DFT results

Q: What does LAK on r²SCAN geometries give for an O atom (bonded to 1 In, 1 Ga and 1 Zn; 2.90 Å from the defect) at an O vacancy holding one H (charge +1; as H on metal; the missing O was bonded to 1 Ga and 3 Zn; nearest metals Zn at 1.7 Å, Zn at 2.1 Å, Ga at 2.7 Å, Zn at 2.7 Å and Ga at 3.5 Å) in In-Ga-Zn oxide (amorphous, 1:3:6 metal atomic ratio) (remark: such values missed their lab check; a learned potential made the glass)?
A: The C_Q (e²qQ/h) of ¹⁷O is 4.77 MHz.

Task: estimate the PBEsol result for the band of the O-H stretch of hydrogen-bonded OH bonded to Si (one mode per cell) at the reacting site before the step O-Ru(EtCp)* + N2H4 → O-Ru(NHNH2)* + EtCpH (earlier: Ru(EtCp)(dmpd) binds at O-H and loses dmpd as Hdmpd; dmpd = 2,4-dimethylpentadienyl) on hydroxylated α-cristobalite SiO2(101) (single silanols, 4.9 OH/nm²) (cell area 1.6 nm²) (remark: not checked against measurements; another conformer than in r2SCAN+rVV10; rough, from few k-points).
Answer: infrared intensity per cell, sum of the two in-plane polarizations 1500 km/mol

Task: estimate the TASK on r²SCAN geometries result for F-43m ZnSe with [N_Se] = 1.4×10²¹ cm⁻³ (6.25% of Se sites) (periodic dopants in the neutral charge state, lattice vectors of the r2SCAN-relaxed undoped host, spin-orbit effects omitted) (remark: the same calculation in HSE06 missed its lab check).
Answer: theoretical shift in bandgap energy from the undoped to the doped crystal (host-like band edges) -0.311 eV

Task: estimate the LAK on r²SCAN geometries result for an In atom (bonded to 6 O; to 5 O without the defect; 3.73 Å from the defect) at interstitial H (charge -1; as a hydroxyl; nearest metals Ga at 2.6 Å, In at 2.6 Å, In at 2.6 Å, Ga at 3.1 Å and In at 3.2 Å) in a-In-Ga-O (cation ratio In:Ga = 1:1) (remark: such values missed their lab check, which had only other elements; a learned potential made the glass; it may ionize in a larger cell; metals trap two of the electrons, and in HSE06 such forms are almost never as stable as charge +1; includes a lasting rearrangement of the glass).
Answer: nuclear quadrupole interaction constant C_Q(¹¹⁵In) 383 MHz

Q: What does HSE06 ΔSCF on r²SCAN geometries give for a hydrogen–selenium defect pair (H_i–Se_S) in 2H-molybdenum disulfide (2H polytype, at the measured lattice, charge -1, atom: Mo with 5 S at 2.40 Å and 1 Se at 2.53 Å, 2.5 Å from the defect) (remark: such values missed their lab check, which had only other elements)?
A: The change in molybdenum 3d binding energy from its perfect-crystal value is -0.22 eV.

Task: estimate the LAK on r²SCAN geometries result for F-43m ZnSe with [Al_Zn] = 1.4×10²¹ cm⁻³ (6.25% of Zn sites) (periodic dopants in the neutral charge state, lattice vectors of the r2SCAN-relaxed undoped host, spin-orbit effects omitted) (remark: not checked against measurements; the sampled k-points may miss some valleys).
Answer: EF − EC (undoped host with the same number of electrons in jellium) 1.235 eV

Task: estimate the LDA result for NaCl-type BaO with 4 Ca substituted for Ba per 16 formula units (P1, one SQS, σij = 0, pseudocubic frame with a ≤ b ≤ c) (remark: not checked against measurements).
Answer: unit-cell dimension a 5.208 Å, b 5.249 Å, unit-cell edge length c 5.405 Å, cell volume divided by the number of formula units 36.94 Å^3 and largest absolute difference between a cell angle and 90° 0.4 deg

Task: estimate the PBEsol result for the band of the umbrella of CH3 bonded to Pt (the lower in wavenumber of 2 such; 2 modes per cell) at the reacting site after the step Pt(MeCp)Me3 → C9H15Pt* + H* (Pt(MeCp)Me3 dissociates at a C-H bond of the ring's methyl) on pristine Ir(111) (cell area 1.0 nm²) (remark: not checked against measurements; the product may have lower forms).
Answer: infrared intensity I⊥ (per cell, field perpendicular to the surface plane) 0.1 km/mol

Q: What does HSE06 give for interstitial gold in cubic gallium arsenide (total spin moment of 1 μB in the 0 charge state and 0 μB in the -1 charge state, with a metastable structure in the -1 charge state) (remark: one charge is never the lowest (negative U); such energies were too low in their lab check)?
A: The vertical photoionisation energy for electron release from charge state -1 is 0.60 eV and the photon energy of vertical emission on hole capture at charge -1, if radiative is 0.75 eV.

Q: What does rev-vdW-DF2 give for the reaction CHNH* → CNH* + H* on Al-terminated Ni2Al3(10-11) (remark: not checked against measurements)?
A: The reaction energy for separately adsorbed reactants and products is 0.86 eV.

Q: What does harmonic transition-state theory on r²SCAN+rVV10//rev-vdW-DF2 give for the surface reaction Me-amd(ads) + H2O2(ads) → HMe-amd(ads) + OOH(ads) on Co(0001) (HMe-amd: N,N'-dimethylacetamidine, Me-amd: N,N'-dimethylacetamidinate) (remark: the same calculation in rev-vdW-DF2 missed its lab check on barriers; a reactant or product has no intact minimum)?
A: The common logarithm of the rate constant of the forward reaction in s⁻¹ per site, at 200 °C and unit coverages is 10.7, the common logarithm of the rate constant of the forward reaction in s⁻¹ per site, at 300 °C and unit coverages is 10.8 and the common logarithm of the rate constant of the forward reaction in s⁻¹ per site, at 400 °C and unit coverages is 10.9.

Q: What does HSE06 on r²SCAN+rVV10 geometries give for monoclinic (P21/c) Hf0.5Zr0.5O2 with Mg on 3.12% of the cation sites, compensating vacancies on 1.56% of the O sites and uncompensated vacancies on 1.56% of the O sites (stress-free, one quasi-random Zr16Hf15MgO62 cell) (remark: not checked against measurements)?
A: The ΔE relative to the polar Pca2_1 phase is -58.6 meV per formula unit.

Q: What does HSE06 give for a silicon–scandium defect pair (Si_C–Sc_Si) in 4H-silicon carbide (4H polytype, charge 0, spin 1/2, on the quasi-cubic site of C and the quasi-cubic site of Si, about C3v symmetry, nucleus: C with 4 Si at 1.87 to 1.90 Å, 3.22 Å from the atom with the most spin, mean of 3 alike)?
A: The ¹³C isotropic hyperfine parameter a_iso is 12.5 MHz, the dipolar part of the ¹³C hyperfine interaction, (A∥ − A_iso)/2 is 3.41 MHz, the site spin magnetisation (Voronoi-cell integration) is 0.033 electrons, the l = 0 projected spin population in the atom's PAW sphere is 0.002 electrons and the Np↑ − Np↓ in the atom's PAW sphere is 0.018 electrons.

Task: estimate the LAK on r²SCAN geometries result for CdTe (F-43m) with Sb on 3.12% of the Te sites (4.5×10²⁰ cm⁻³) (periodic array of neutral dopants, at the undoped r2SCAN+rVV10 lattice, no spin-orbit coupling) (remark: not checked against measurements).
Answer: number of free holes per dopant atom 1

Task: estimate the DD-r²SCAN result for a silicon–magnesium defect pair (Si_Al–Mg_Al) in theta-alumina (lowest-energy structure taken separately for each charge) (remark: the supercell may bias an open shell's anisotropy; not checked against measurements).
Answer: P_min (q = +1, EF at VBM), lowest principal value of the elastic dipole tensor Pij (P > 0 for expansion) 1.0 eV, intermediate principal value of the elastic dipole tensor (positive = expansive) for charge state +1, Fermi level at the VBM 6.5 eV and maximum eigenvalue of the elastic dipole tensor Pij for q = +1 and EF = E_VBM (positive = expansive) 9.3 eV

Q: What does LAK on r²SCAN geometries give for an O atom (bonded to 2 In and 2 Zn; 3.91 Å from the defect) at interstitial H (charge -1; as a hydroxyl; nearest metals Zn at 2.4 Å, Zn at 2.5 Å, Zn at 2.7 Å, Zn at 2.8 Å and In at 2.8 Å) in a-In-Zn-O (cation ratio In:Zn = 1:5) (remark: such values missed their lab check; a learned potential made the glass; it may ionize in a larger cell; metals trap two of the electrons, and in HSE06 such forms are almost never as stable as charge +1; includes a lasting rearrangement of the glass)?
A: The C_Q (e²qQ/h) of ¹⁷O is 2.14 MHz.

Q: What does LAK on r²SCAN geometries give for an O atom (bonded to 4 In; 3.32 Å from the defect) at interstitial H (charge -1; as a hydroxyl; nearest metals In at 2.6 Å, In at 2.6 Å, In at 2.7 Å, Ga at 3.1 Å and In at 3.1 Å) in In-Ga-Zn oxide (amorphous, 4:1:1 metal atomic ratio) (remark: such values missed their lab check; a learned potential made the glass; metals trap two of the electrons, and in HSE06 such forms are almost never as stable as charge +1; includes a lasting rearrangement of the glass)?
A: The C_Q (e²qQ/h) of ¹⁷O is -1.82 MHz.

Task: estimate the r²SCAN+rVV10 result for Hf0.5Zr0.5O2 in the antipolar Pbca structure, dual-substituted on the cation sublattice with 6.25% Al and 6.25% P (cell and ions relaxed to zero stress, single Hf14Zr14Al2P2O64 SQS cell).
Answer: Q_Bader(Al), mean 2.59 e, Q_Bader(Hf), mean 2.73 e, Q_Bader(Zr), mean 2.68 e, Q_Bader(P), mean 3.85 e and Q_Bader(O), mean -1.39 e

Q: What does r2SCAN give for a Zn atom (bonded to 4 O; 3.11 Å from the defect) at an O vacancy holding one H (charge +1; as H on metal; the missing O was bonded to 1 Ga and 2 Zn; nearest metals Ga at 1.8 Å, Zn at 2.1 Å, Zn at 2.8 Å, Zn at 3.2 Å and Zn at 3.3 Å) in In-Ga-Zn oxide (amorphous, 1:1:4 metal atomic ratio) (remark: not checked against measurements; a learned potential made the glass; without the cell's charged background, about 0.2 eV higher per unit of positive charge; with the core hole its sign may differ)?
A: The initial-state Zn 1s binding energy relative to the average for zinc in the defect-free film is 0.30 eV and the Zn 1s binding energy shift in the initial-state approximation, relative to the same atom without the defect is 0.10 eV.

Q: What does HSE06 on r²SCAN geometries give for an In atom (bonded to 6 O; 2.57 Å from the defect) at interstitial H (charge -1; as a hydroxyl; nearest metals In at 2.4 Å, In at 2.6 Å, In at 2.8 Å, In at 2.8 Å and In at 3.5 Å) in a-In-Ga-O (cation ratio In:Ga = 3:1) (remark: such values missed their lab check, which had only other elements; a learned potential made the glass; it may ionize in a larger cell; metals trap two of the electrons, and in HSE06 such forms are almost never as stable as charge +1; includes a lasting rearrangement of the glass)?
A: The nuclear quadrupole interaction constant C_Q(¹¹⁵In) is 295 MHz.

Task: estimate the LDA result for wurtzite GaN co-doped with Zn (12.5% of cation sites) and Ge (12.5% of cation sites) (cell and ions relaxed to zero stress, single Ga36Zn6Ge6N48 SQS cell) (remark: not checked against measurements).
Answer: thickness coupling coefficient kt² 1.5 %

Task: estimate the r²SCAN+rVV10 with HSE06 band edges result for interstitial copper in stibnite (antimony trisulfide) (remark: a lower state may be missing; less sure for a partly filled d or f shell).
Answer: (1-/1+) level relative to the valence band maximum 1.39 eV, (1-/1+) level's depth below the conduction band minimum 0.43 eV, (3-/1-) level relative to the valence band maximum 1.50 eV and (3-/1-) level's depth below the conduction band minimum 0.32 eV

Q: What does r2SCAN give for S at the asymmetric 35.4° grain boundary (1 -4 1)/(-11 -4 5) (Σ27) in L12 Al3Sc (lowest-energy decoration found, 1.88 solute atoms per nm²) (remark: not checked against measurements; the solute changed the boundary's structure; counted from an added atom in the bulk, though it's lower there on a host's site; a lower structure may exist)?
A: The segregation energy from an interstitial site in bulk Al3Sc (negative if bound) (mean per solute atom) is -3.81 eV.

Q: What does PBEsol on r²SCAN geometries give for Si_Ru in a-Ru72B28 (site-averaged) (remark: not checked against measurements; a learned potential made the glass; some hops differ from the host atom's; sites were chosen for an easy hop of the host's atom)?
A: The impurity–vacancy binding energy with a neighboring V_Ru (positive values mean attraction) is 0.16 eV.